r2SCAN meta-GGA predicts that the (001) surface of ZrNi3P3 (I4/mmm) has an adsorption energy of intact H2S (r²SCAN) of -0.15 eV.
HSEsol gives Zn29SiTe24S6 (P1) a magnetic moment per atom of 0.00 Bohr magnetons per atom.
r2SCAN meta-GGA gives CdSiN2 (I-42d) a formation energy from the elements of -0.72 eV/atom.
RPBE gives the (001) surface of CaCu3Al2 (Cmmm) (remark: on the CuAl2 side of (001), next to Al, Ca and Cu) a DFT-RPBE transition state energy for dissociative chemisorption of N2 of 1.45 eV and a RPBE energy of N2 fragments coadsorbed on neighboring sites of -1.11 eV.
r2SCAN meta-GGA predicts that KCo20As6 (P-3m1) has a calculated electronic band gap of 0.00 eV.
r2SCAN meta-GGA predicts that ErRhS3 (Pnma) (remark: 4f levels left out) has a calculated electronic band gap of 1.02 eV.
r2SCAN meta-GGA predicts that the (113) surface of TaW7 (P4/mmm) has an E_vac − E_F of 4.47 eV.
r2SCAN meta-GGA predicts that CuNi3As8O16 (C222) has a formation energy from the elements of -1.23 eV/atom.
r2SCAN meta-GGA gives NaCuTe (P63/mmc) a B_0 of 36 GPa.
rev-vdW-DF2 predicts that MgAl2Se4 (R-3m) has a mean atomic volume of 24.3 Å³ per atom.
GGA-PBEsol gives TlNbO3 (Fd-3m) a formation energy from the elements of -2.15 eV/atom.
r2SCAN meta-GGA gives Cu5Zr12N18 (P-62m) a mass per unit volume of 5.82 g cm⁻³, an energy relative to competing phases of 92 meV atom⁻¹, a cohesive energy of 6.32 eV/atom and a DOS at E_F of 0.39 per eV per atom.
r2SCAN meta-GGA gives HfTa2C (R-3m) a mean atomic volume of 15.9 Å³ per atom.
r2SCAN meta-GGA predicts that the (10-14) surface of MgTaAs2 (P63/mmc) has an E_vac − E_F of 4.55 eV.
optB86b-vdW gives KRu11O44(IO3) (P1) a mean atomic volume of 15.9 Å³ per atom.
r2SCAN meta-GGA predicts that LiZr2N3 (C2/c) has a magnetic moment per atom of 0.00 Bohr magnetons per atom.
GGA-PBEsol predicts that the (101) surface of NaMo3O2N2 (P21/m) (remark: perhaps lowered by a distortion) has a γ_surf of 2.37 J/m2.
HSE06 hybrid DFT predicts that Li2CuPO4 (Cmcm) has a calculated min. direct gap of 4.27 eV, a mass per unit volume of 3.40 g cm⁻³ and an energy relative to competing phases of 35 meV atom⁻¹.
r2SCAN meta-GGA predicts that Nb6In3C4 (P-6m2) has a B_0 of 174 GPa.
r²SCAN+rVV10 predicts that beta-Li3VO4 has a formation energy from the elements of -2.58 eV/atom.
r2SCAN meta-GGA gives the (100) surface of OsPt3Si2 (P-4m2) a γ_surf of 2.03 J/m2.
r2SCAN meta-GGA gives the (100) surface of Fe7N2 (C2221) an E_vac − E_F of 4.23 eV.
r2SCAN meta-GGA predicts that K2PdSi5S12 (P4/nbm) has a mean atomic volume of 27.2 Å³ per atom.
the study of doping limits (r²SCAN+rVV10, against HSE06's band edges) predicts that Li4GeSe4 (Pnma) has a p-type doping limit above the VBM of 0.82 eV, an n-type doping limit below the CBM of 0.53 eV and a lower of the n-type and p-type doping limits of 0.53 eV.